| Formula | Space group | Functional | Result |
|---|---|---|---|
| ScPdAs | P63mc, #186 | r²SCAN+rVV10 | net magnetization 0.00 μ_B/atom |
| VAlB4 | P6/mmm | DFT-r2SCAN | E_form -0.38 eV atom⁻¹ |